DFT results

- BaNi2Cu3 in P6/mmm: DFT (PBEsol) (remark: without LO-TO splitting) top optical phonon 255 cm⁻¹
- CsH2I in Pmmn, +2.4% biaxial strain in the (001) plane: DFT-LDA energy relative to the unstrained cell 2.526 meV/atom, mean in-plane stress, positive in tension 0.575 GPa
- CaBa2SiO5 in P-42m, tetragonal: DFT (PBEsol) mean electronic relative permittivity 3.593, long-wavelength refractive index (mean over directions) 1.896, birefringence (extraordinary less ordinary index) -0.004
- AlTa8 in I4/mmm, tetragonal: hybrid DFT (HSE06) calculated band gap 0.00 eV
- Hf2NiSn3 in R-3m: DFT-LDA volume 19.1 Å³ per atom
- SrCaAsI in R3m: hybrid DFT (HSE06) volume 33.7 Å³ per atom
- Ta2TiSiC4 in P3m1, trigonal: SevenNet-0 (machine-learned potential) shear modulus (Hill average) 49.93 GPa, Young's modulus (Hill average) 138.6 GPa, elastic constant C11 289.3 GPa, elastic constant C12 167.1 GPa, elastic constant C13 159.3 GPa, elastic constant C33 302.6 GPa
- Ta2W3Ti4 in P-3m1: BEEF-vdW (remark: doubtful) density of states within about 0.2 eV of the Fermi level 1.731 states/eV per atom
- Rh3V2Mg in P4/mmm, tetragonal: DFT (PBEsol) elastic constant C33 238.2 GPa, elastic constant C44 101.4 GPa, Drude plasma energy (mean over directions) 5.057 eV, Drude plasma energy (in the basal plane) 5.442 eV, Drude plasma energy (along c) 4.180 eV, resistivity times mean free path, ρλ (mean over directions) 7.587 10⁻¹⁶ Ω m²
- ordered YRh2Al1.5Ga0.5 in Amm2, orthorhombic: PET-MAD-S 1.6 (machine-learned potential) shear modulus (Hill average) 48.30 GPa, Young's modulus (Hill average) 128.1 GPa, highest zone-centre vibration of the computed cell 389.1 cm⁻¹, energy of mixing from YRh2Ga2 and YRh2Al2 in the I4/mmm structure -4.080 meV/atom, Poisson's ratio (Hill average) 0.327, longitudinal speed of sound in a polycrystal 5.192 km/s
- Y4C2SbP in P-6m2, on the lattice of Sc4C2SbP: HISS density of states within about 0.2 eV of the Fermi level 0.226 states/eV per atom
- Sc3Si in Pm-3m, cubic: hybrid DFT (HSE06) energy of formation -0.31 eV per atom
- In4NP3 in R3m, rhombohedral: DFT (r2SCAN) energy of formation -0.17 eV per atom
- ZrHfSb in C2/c, monoclinic: DFT (PBEsol) (remark: doubtful: differences from other cells or methods may come from unequal k-meshes, smearings or other settings) highest zone-centre vibration of the computed cell 253.1 cm⁻¹
- SrRbCsSe2O8 in R3m, rhombohedral: HSE06+BSE binding energy of the lowest direct exciton 1.913 eV, refractive index at 589 nm with excitons 1.738
- TaMg4O5 in I4/m, tetragonal: PET-OMat-S (machine-learned potential) (remark: without LO-TO splitting) top optical phonon 505 cm⁻¹
- HfTa3N4 in Pmmm: DFT (PBEsol) density of states within about 0.2 eV of the Fermi level 0.388 states/eV per atom
- Zr3SSe5 in P3m1, trigonal: HSE06+D3(BJ) volume 23.4 Å³ per atom
- Zn4Cd2S5Se in R3m, rhombohedral: hybrid DFT (HSE06) calculated band gap 2.34 eV
- GaNi4Lu in F-43m, cubic: PBEsol+DMFT largest lasting moment of a d shell in the paramagnet 0.095 μB, largest instantaneous moment of a d shell 1.019 μB, mass enhancement of the quasiparticles 1.455
- Bi4Cu2Mg2Ba3 in P-3m1, trigonal: DFT (PBEsol) volume 31.2 Å³ per atom
- Sn2Rh in Fm-3m, cubic, (001) in-plane biaxial strain of +2%: N12 (remark: without LO-TO splitting) top optical phonon 157 cm⁻¹
- Ni6ZrHf2Sc3 in C2/m, monoclinic: PET-OMat-S (machine-learned potential) volume 16.0 Å³ per atom
- CdZnLa in P6_3/mmc, hexagonal: DFT (PBEsol) bulk modulus 55 GPa